Calculated properties

SevenNet-l3i5 (machine-learned potential) predicts that ordered Mg$_{0.25}$Zn$_{0.75}$O(11$\bar{2}$0) in No. 156 (thickness t = 6.5 Å) has a surface energy γ of 0.99 J/m2.

HSE06@PBE gives a sheet of WMo2S4Se2 in Cm (2 layers) (remark: doubtful) an ionization energy of 5.34 eV.